Computed values

Q: What does HSE06 give for orthorhombic CrOF (space group Pmmn)?
A: The calculated minimum direct energy gap is 4.09 eV.

Task: estimate the perturbation theory (r2SCAN) result for tetragonal Ga4GeSb2Te (space group I-4) (temperature: 600, bands: hse06, carriers: holes, doping: 19).
Answer: optical dielectric constant (AMSET input) 14.5

Task: estimate the r2SCAN result for Y6GaSi2 (space group P-62m).
Answer: rigidity modulus 43 GPa and Young's modulus 107 GPa

Task: estimate the r2SCAN+U result for rhombohedral ZnCrF6 (space group R-3).
Answer: formation enthalpy -2.6 eV atom⁻¹